Relaxed structures from a DFT study of K on Zn's site in MgZn3Se4 (P-43m)

They can include metastable forms and reference structures, such as a clean host or a free molecule. Learned potentials proposed many of the starting structures, and made any amorphous part.

A periodic cell (1 K, 6 Mg, 24 Se and 17 Zn atoms, charge +1), relaxed in DD-RSH-CAM:
48
Lattice="-5.7376 -5.7376 5.7376 -5.7376 5.7376 5.7376 -5.7376 0 -11.4751" pbc="T T T"
Se -10.008 4.257 -7.19
Se -7.366 1.432 -7.058
Zn -8.636 -2.53 -5.944
Mg -11.417 -0.09 -5.774
Mg -6.028 -0.051 -5.575
Zn -8.709 2.791 -5.635
Se -10.609 -3.754 -5.06
Se -12.281 -2.178 -4.495
Se -10.133 1.428 -4.204
Se -7.367 -1.54 -4.107
Zn -3.048 -0.089 -3.059
Zn -11.515 2.93 -2.906
Zn -5.789 -2.91 -2.787
Zn -8.671 0.076 -2.741
Zn -14.65 0.377 -2.473
K -10.301 -4.047 -2.193
Se -4.324 -1.455 -1.455
Se -7.182 1.556 -1.48
Se -12.929 1.587 -1.362
Se -7.214 -4.281 -1.292
Se -10.031 -1.271 -1.305
Se -10.135 4.27 -1.329
Mg -0.269 -0.067 -0.3
Mg -5.723 0.093 -0.032
Zn -8.654 2.789 0.048
Zn -8.64 -2.631 0.138
Mg -11.51 0.078 0.109
Se -10.101 -4.267 1.334
Se -4.245 1.607 1.33
Se -1.464 -1.369 1.45
Se -7.225 4.229 1.429
Se -12.956 -1.487 1.472
Se -7.142 -1.329 1.49
Se -10.045 1.488 1.566
Zn -5.745 -2.845 2.798
Zn -2.854 0.22 2.759
Zn -5.735 2.852 2.825
Zn -11.384 -2.86 2.86
Zn -8.568 0.076 2.923
Zn -13.872 -0.539 3.424
Se -7.338 -4.34 3.928
Se -4.29 -1.286 4
Se -9.96 -1.416 4.283
Se -7.139 1.486 4.34
Zn -8.467 -2.922 5.553
Zn -8.557 2.945 5.715
Mg -11.418 -0.044 5.825
Se -9.953 1.489 7.163

A periodic cell (1 K, 6 Mg, 24 Se and 17 Zn atoms, net moment 1 μB), relaxed in DD-RSH-CAM with forces of up to 0.13 eV/Å left:
48
Lattice="-5.7376 -5.7376 5.7376 -5.7376 5.7376 5.7376 -5.7376 0 -11.4751" pbc="T T T"
Se -10.047 -1.565 -7.148
Se -7.545 1.02 -6.771
Mg -11.361 0.131 -5.848
Zn -8.578 -2.944 -5.667
Mg -5.643 -0.127 -5.61
Zn -8.671 2.862 -5.618
Se -9.949 -4.373 -4.305
Se -12.894 4.29 -4.287
Se -7.196 -1.513 -4.198
Se -10.046 1.442 -4.166
K -12.098 -2.862 -2.907
Zn -2.844 -0.015 -2.87
Zn -5.731 2.829 -2.937
Zn -8.574 -0.024 -2.779
Zn -11.488 2.897 -2.817
Se -15.673 -1.501 -1.515
Se -7.134 1.479 -1.451
Se -9.971 4.279 -1.463
Se -7.189 -4.304 -1.432
Se -9.959 -1.43 -1.402
Se -4.262 -1.44 -1.45
Se -12.897 1.451 -1.443
Zn -8.577 -2.828 -0.018
Mg -17.108 -0.04 -0.021
Mg -11.386 0.013 0.014
Mg -5.703 0.016 0.016
Zn -8.569 2.872 -0.015
Se -12.886 -1.477 1.424
Se -7.162 4.301 1.434
Se -9.951 -4.285 1.453
Se -7.176 -1.424 1.47
Se -9.997 1.524 1.476
Se -4.2 1.461 1.465
Zn -14.294 -0.01 2.835
Zn -8.589 0.047 2.836
Zn -5.699 2.898 2.802
Zn -5.82 -2.86 2.891
Zn -2.935 -0.145 2.872
Zn -11.472 2.846 2.934
Se -10.059 -1.427 4.173
Se -7.175 1.54 4.216
Se -7.178 -4.324 4.308
Zn -8.69 -2.884 5.589
Mg -11.436 0.012 5.724
Zn -8.577 2.903 5.729
Se -7.595 -0.988 6.72
Se -10.069 1.56 7.18
Zn -8.678 0.154 8.621

A periodic cell (1 K, 6 Mg, 24 Se and 17 Zn atoms, charge -1), relaxed in DD-RSH-CAM with forces of up to 0.14 eV/Å left:
48
Lattice="-5.7376 -5.7376 5.7376 -5.7376 5.7376 5.7376 -5.7376 0 -11.4751" pbc="T T T"
Se -10.04 -1.539 -7.123
Se -7.395 1.212 -7.04
Zn -8.573 -2.965 -5.735
Mg -5.777 -0.09 -5.709
Zn -8.674 2.787 -5.747
Se -9.903 -4.466 -4.406
Se -7.217 -1.521 -4.221
Se -10.065 1.428 -4.237
Zn -2.892 -0.028 -2.877
Zn -8.51 0.085 -2.864
Zn -11.489 2.862 -2.859
Zn -5.756 -2.847 -2.776
K -11.371 -2.654 -2.665
Se -7.22 -4.319 -1.458
Se -12.912 1.411 -1.501
Se -7.094 1.573 -1.487
Se -10.014 4.269 -1.472
Se -4.299 -1.427 -1.407
Se -9.585 -1.055 -1.034
Mg -5.809 0.007 0.016
Zn -8.601 2.869 -0.024
Zn -8.499 -2.884 0.087
Mg -11.451 0.105 0.09
Se -10.003 -4.326 1.411
Se -12.909 -1.518 1.366
Se -4.297 1.424 1.443
Se -7.198 4.292 1.435
Se -10.005 1.566 1.539
Se -7.127 -1.466 1.582
Zn -11.416 -2.839 2.769
Zn -14.306 -0.078 2.803
Zn -5.727 2.878 2.815
Zn -2.953 -0.084 2.886
Zn -8.591 0.038 2.868
Zn -5.755 -2.913 2.978
Se -10.043 -1.432 4.203
Se -7.195 1.531 4.247
Se -4.278 4.244 4.237
Se -7.244 -4.343 4.305
Zn -8.687 -2.882 5.678
Mg -11.464 -0.006 5.72
Mg -5.766 0.031 5.687
Mg -5.738 5.669 5.719
Zn -8.623 2.863 5.756
Se -7.417 -1.295 6.955
Se -10.088 1.5 7.2
Se -7.218 4.259 7.207
Zn -8.661 0.012 8.545

A periodic cell (1 K, 6 Mg, 24 Se and 17 Zn atoms, net moment 1 μB), relaxed in DD-RSH-CAM with forces of up to 0.23 eV/Å left:
48
Lattice="-5.7376 -5.7376 5.7376 -5.7376 5.7376 5.7376 -5.7376 0 -11.4751" pbc="T T T"
Se -7.368 1.252 -7.073
Zn -8.619 -2.967 -5.772
Zn -8.698 2.77 -5.77
Mg -5.795 -0.096 -5.735
Se -9.928 -4.448 -4.398
Se -4.289 1.395 -4.325
Se -7.235 -1.544 -4.242
Se -10.087 1.413 -4.239
Zn -2.881 -0.035 -2.88
Zn -8.465 0.13 -2.947
Zn -11.501 2.869 -2.867
Zn -5.759 -2.863 -2.799
K -11.312 -2.584 -2.598
Se -12.934 1.408 -1.525
Se -7.116 1.53 -1.456
Se -10.02 4.26 -1.476
Se -4.287 -1.462 -1.444
Se -9.505 -0.978 -0.938
Mg -5.728 0 0.009
Zn -8.598 2.902 -0.022
Zn -8.457 -2.978 0.136
Mg -11.568 0.142 0.146
Se -12.937 -1.555 1.379
Se -7.196 4.289 1.432
Se -7.159 -1.427 1.532
Se -4.278 1.432 1.455
Se -9.989 1.533 1.508
Zn -11.428 -2.859 2.779
Zn -14.34 -0.084 2.792
Zn -5.727 2.873 2.812
Zn -5.774 -2.921 2.942
Zn -2.935 -0.078 2.886
Zn -8.605 0.037 2.909
Se -10.056 -1.454 4.205
Se -7.198 1.527 4.241
Se -4.296 4.239 4.242
Se -7.254 -4.329 4.287
Se -4.329 -1.53 4.313
Se -12.962 1.406 4.256
Zn -8.672 -2.879 5.691
Mg -11.464 -0.013 5.716
Mg -5.792 0.008 5.683
Mg -5.757 5.678 5.713
Zn -8.616 2.856 5.756
Se -7.4 -1.326 7
Se -10.095 1.502 7.185
Se -7.223 4.257 7.201
Zn -8.691 -0.005 8.539

A periodic cell (1 K, 6 Mg, 24 Se and 17 Zn atoms, charge +3), relaxed in DD-RSH-CAM:
48
Lattice="-5.7376 -5.7376 5.7376 -5.7376 5.7376 5.7376 -5.7376 0 -11.4751" pbc="T T T"
Se -7.41 1.278 -7.109
Se -10.026 4.254 -7.073
Zn -8.842 -2.753 -5.831
Mg -5.952 -0.151 -5.741
Zn -8.789 2.59 -5.663
Se -10.755 -3.591 -4.41
Se -4.428 1.247 -4.284
Se -12.868 4.262 -4.319
Se -7.369 -1.58 -4.213
Se -10.138 1.253 -4.097
Zn -2.97 -0.238 -2.964
Zn -11.557 2.816 -2.867
Zn -5.798 -2.747 -2.773
Zn -8.368 0.133 -2.833
Zn -14.541 0.16 -2.547
K -11.735 -1.928 -1.854
Se -7.083 1.671 -1.519
Se -10.111 4.239 -1.467
Se -4.313 -1.473 -1.339
Se -12.931 1.448 -1.297
Se -9.2 -1.079 -0.562
Zn -8.721 -3.444 -0.067
Mg -5.684 0.192 -0.065
Zn -8.59 2.92 -0.047
Mg -11.445 0.272 0.43
Se -7.526 -1.208 1.115
Se -12.945 -1.55 1.303
Se -4.209 1.568 1.381
Se -7.154 4.241 1.411
Se -9.935 1.743 1.626
Zn -11.36 -2.784 2.739
Zn -2.823 0.034 2.682
Zn -5.67 2.91 2.83
Zn -5.506 -3.259 2.887
Zn -8.586 0.197 2.927
Zn -14.072 -0.459 3.103
Se -4.308 -1.48 3.922
Se -7.267 -4.424 3.976
Se -9.918 -1.426 4.153
Se -12.878 1.314 4.208
Se -7.052 1.475 4.278
Zn -8.595 -3.015 5.438
Mg -5.58 -0.09 5.572
Mg -5.854 -5.645 5.685
Mg -11.398 -0.127 5.712
Zn -8.482 2.88 5.692
Se -6.767 -1.998 6.76
Se -9.82 1.293 7.069

A periodic cell (1 K, 6 Mg, 24 Se and 17 Zn atoms, charge +2, net moment 1 μB), relaxed in DD-RSH-CAM:
48
Lattice="-5.7376 -5.7376 5.7376 -5.7376 5.7376 5.7376 -5.7376 0 -11.4751" pbc="T T T"
Se -9.957 4.232 -7.197
Se -7.553 0.916 -6.737
Zn -8.692 -2.993 -5.666
Mg -5.505 -0.16 -5.666
Zn -8.777 2.789 -5.574
Se -7.216 -1.489 -4.333
Se -12.888 4.25 -4.307
Se -10.135 1.358 -4.151
Se -10.112 -4.202 -4.133
Zn -2.81 -0.045 -2.887
Zn -8.449 0.074 -2.92
Zn -11.542 2.872 -2.801
K -12.094 -2.469 -2.445
Se -4.258 -1.433 -1.485
Se -12.983 1.413 -1.451
Se -7.08 1.485 -1.476
Se -9.935 4.223 -1.534
Se -9.625 -1.181 -1.132
Zn -8.523 2.873 -0.054
Mg -5.659 0.02 0.01
Zn -8.42 -2.998 0.056
Mg -17.109 0.014 0.058
Mg -11.503 0.107 0.101
Se -9.942 -4.288 1.45
Se -12.942 -1.511 1.376
Se -9.959 1.529 1.437
Se -7.146 4.286 1.409
Se -7.158 -1.411 1.453
Se -4.199 1.458 1.506
Zn -11.448 -2.868 2.778
Zn -2.941 -0.211 2.81
Zn -14.361 0.014 2.766
Zn -8.594 0.036 2.829
Zn -5.71 2.903 2.821
Zn -5.82 -2.891 2.868
Zn -11.433 2.892 2.878
Se -10.022 -1.443 4.177
Se -12.898 1.43 4.184
Se -7.199 1.516 4.211
Se -7.152 -4.357 4.283
Se -4.323 -1.585 4.297
Zn -8.697 -2.997 5.563
Mg -5.664 0.087 5.574
Mg -11.457 -0.008 5.668
Zn -8.585 2.903 5.696
Se -7.647 -1.055 6.708
Se -10.088 1.544 7.112
Zn -8.781 0.148 8.602

A periodic cell (1 K, 6 Mg, 24 Se and 17 Zn atoms, charge +1, net moment 2 μB), relaxed in DD-RSH-CAM:
48
Lattice="-5.7376 -5.7376 5.7376 -5.7376 5.7376 5.7376 -5.7376 0 -11.4751" pbc="T T T"
Zn -8.613 -0.085 -8.575
Se -10.017 -1.571 -7.183
Se -10.015 4.243 -7.187
Se -7.342 1.282 -7.065
Zn -8.626 -2.977 -5.687
Mg -5.76 -0.079 -5.731
Zn -8.675 2.748 -5.704
Mg -11.435 5.729 -5.684
Se -4.283 1.405 -4.289
Se -12.925 4.249 -4.27
Se -10.041 -4.28 -4.237
Se -7.195 -1.541 -4.247
Se -10.075 1.387 -4.182
Zn -2.878 -0.05 -2.878
Zn -8.421 0.091 -2.931
Zn -5.742 -2.868 -2.791
Zn -11.508 2.868 -2.828
K -11.69 -2.238 -2.674
Se -12.934 1.393 -1.467
Se -7.101 1.522 -1.452
Se -10.014 4.25 -1.469
Se -4.271 -1.464 -1.435
Se -9.535 -1.07 -0.986
Mg -5.712 -0.001 0.014
Zn -8.589 2.884 -0.03
Zn -8.464 -3.022 0.124
Mg -11.522 0.109 0.175
Se -12.979 -1.508 1.416
Se -7.192 4.272 1.444
Se -7.159 -1.443 1.504
Se -4.256 1.436 1.484
Se -9.972 1.531 1.51
Zn -11.462 -2.852 2.775
Zn -14.399 -0.021 2.814
Zn -5.718 2.895 2.825
Zn -5.789 -2.894 2.922
Zn -8.588 0.021 2.861
Se -10.048 -1.445 4.184
Se -7.197 1.506 4.243
Se -7.204 -4.352 4.281
Se -12.942 1.398 4.257
Zn -8.749 -3.001 5.579
Mg -5.629 0.079 5.586
Mg -11.478 -0.036 5.712
Zn -8.591 2.881 5.749
Se -7.665 -1.046 6.699
Se -10.099 1.512 7.157
Zn -8.79 0.112 8.656

A periodic cell (1 K, 6 Mg, 24 Se and 17 Zn atoms, charge +3), relaxed in DD-RSH-CAM:
48
Lattice="-5.7376 -5.7376 5.7376 -5.7376 5.7376 5.7376 -5.7376 0 -11.4751" pbc="T T T"
Se -9.162 -0.584 -6.994
Se -7.625 1.236 -6.964
Se -10.609 -3.311 -5.987
Zn -8.276 -2.548 -5.687
Mg -11.363 0.1 -5.715
Mg -5.929 -0.038 -5.469
Zn -8.782 2.909 -5.464
Se -12.24 -2.114 -4.738
Se -12.71 4.372 -4.374
Se -10.107 1.466 -4.058
Se -7.213 -1.482 -3.882
Zn -3.206 -0.222 -3.072
K -10.512 -4.17 -2.881
Zn -5.732 2.836 -2.798
Zn -11.481 2.948 -2.767
Zn -8.757 -0.014 -2.594
Zn -14.599 0.384 -2.482
Se -15.648 -1.526 -1.518
Se -10.189 -1.523 -1.388
Se -4.348 -1.539 -1.371
Se -7.262 1.506 -1.41
Se -12.889 1.548 -1.315
Se -10.147 4.319 -1.256
Se -7.274 -4.29 -1.245
Mg -5.782 0.027 -0.021
Zn -8.7 -2.692 0.116
Mg -11.448 -0.019 0.101
Zn -8.652 2.802 0.11
Se -4.34 1.658 1.279
Se -10.13 -4.231 1.421
Se -12.963 -1.458 1.528
Se -7.231 4.256 1.466
Se -7.162 -1.393 1.555
Se -10.043 1.443 1.553
Zn -2.835 0.148 2.227
Zn -6.057 -3.167 2.742
Zn -8.611 0.034 2.929
Zn -5.789 2.865 2.863
Zn -11.477 2.692 3.051
Zn -13.871 -0.55 3.511
Se -7.588 -4.498 4.021
Se -10.067 -1.366 4.294
Se -7.152 1.453 4.329
Zn -8.584 -2.848 5.495
Zn -8.493 2.954 5.713
Mg -11.429 0.023 5.892
Se -9.936 1.58 7.243
Mg -11.621 -0.037 11.018

A periodic cell (6 Mg, 24 Se and 18 Zn atoms), relaxed in HSE06:
48
Lattice="-5.7376 -5.7376 5.7376 -5.7376 5.7376 5.7376 -5.7376 0 -11.4751" pbc="T T T"
Zn -8.597 -0.011 -8.572
Se -9.997 -1.477 -7.164
Se -7.201 1.456 -7.169
Se -10.003 4.259 -7.168
Zn -8.597 -2.886 -5.703
Mg -11.468 -0.003 -5.703
Mg -5.73 -0.008 -5.704
Zn -8.597 2.86 -5.703
Mg -11.466 5.728 -5.701
Se -10.001 -4.281 -4.233
Se -12.931 -1.482 -4.235
Se -7.198 -1.474 -4.239
Se -9.999 1.455 -4.238
Se -12.935 4.258 -4.236
Zn -11.464 -2.881 -2.827
Zn -14.344 -0.008 -2.834
Zn -8.596 -0.007 -2.835
Zn -2.86 -0.009 -2.833
Zn -11.464 2.859 -2.833
Zn -5.734 2.858 -2.832
Se -7.2 -4.285 -1.44
Se -10.005 -1.483 -1.432
Se -4.264 -1.479 -1.437
Se -12.935 1.457 -1.437
Se -7.196 1.459 -1.427
Se -10.001 4.266 -1.433
Zn -8.604 -2.892 0.028
Mg -11.473 -0.007 0.034
Mg -5.729 -0.012 0.032
Zn -8.602 2.858 0.035
Se -10.003 -4.282 1.504
Se -12.934 -1.475 1.499
Se -7.199 -1.478 1.507
Se -10.004 1.455 1.501
Se -4.265 1.457 1.505
Se -7.198 4.257 1.504
Zn -5.735 -2.873 2.91
Zn -14.341 -0.009 2.895
Zn -8.611 -0.015 2.906
Zn -11.47 2.856 2.9
Zn -5.733 2.855 2.909
Se -7.196 -4.279 4.309
Se -10.008 -1.479 4.312
Se -7.205 1.456 4.306
Zn -8.603 -2.883 5.777
Mg -11.474 -0.007 5.775
Zn -8.605 2.854 5.774
Se -10.007 1.459 7.246

A periodic cell (6 Mg, 24 Se and 18 Zn atoms), relaxed in DD-RSH-CAM:
48
Lattice="-5.7376 -5.7376 5.7376 -5.7376 5.7376 5.7376 -5.7376 0 -11.4751" pbc="T T T"
Mg -5.729 -0.006 -11.438
Zn -8.598 -0.008 -8.573
Se -10.005 -1.465 -7.156
Se -7.197 1.45 -7.162
Se -10.012 4.27 -7.16
Zn -8.598 -2.88 -5.704
Mg -11.469 0.002 -5.704
Mg -5.731 -0.005 -5.704
Zn -8.598 2.863 -5.703
Se -10.01 -4.282 -4.242
Se -12.926 -1.472 -4.243
Se -7.194 -1.464 -4.246
Se -10.009 1.452 -4.246
Se -12.928 4.268 -4.244
Zn -11.471 -2.882 -2.83
Zn -5.735 -2.877 -2.838
Zn -14.344 -0.004 -2.834
Zn -8.598 -0.003 -2.837
Zn -2.859 -0.003 -2.831
Zn -11.465 2.863 -2.833
Zn -5.734 2.862 -2.831
Se -7.194 -4.289 -1.433
Se -10.004 -1.463 -1.427
Se -4.272 -1.469 -1.431
Se -12.929 1.457 -1.428
Se -7.19 1.453 -1.42
Se -10.009 4.276 -1.425
Zn -8.606 -2.888 0.026
Mg -11.475 -0.002 0.035
Mg -5.728 -0.007 0.032
Zn -8.603 2.861 0.035
Se -10.011 -4.287 1.497
Se -12.928 -1.465 1.491
Se -7.196 -1.463 1.494
Se -10.012 1.454 1.494
Se -4.272 1.454 1.498
Se -7.192 4.267 1.498
Zn -5.736 -2.866 2.911
Zn -14.341 -0.007 2.895
Zn -8.613 -0.01 2.905
Zn -5.733 2.859 2.909
Se -7.188 -4.281 4.319
Se -10.015 -1.468 4.32
Se -7.2 1.454 4.313
Zn -8.603 -2.879 5.777
Mg -11.474 -0.002 5.776
Zn -8.607 2.858 5.774
Se -10.016 1.457 7.239
